First-principles data

Compound; Symmetry; Functional; Result
Sr3Co2O6; C2; r2SCAN+U; "mean Bader basin volume (Sr) 16.0 Å³; mean Bader basin volume (Co) 9.3 Å³; mean Bader basin volume (O) 13.4 Å³"
CsSF₅; P2₁/m; r2SCAN; "mean Bader basin volume (Cs) 36.2 Å³; mean Bader basin volume (S) 10.9 Å³; mean Bader basin volume (F) 15.6 Å³"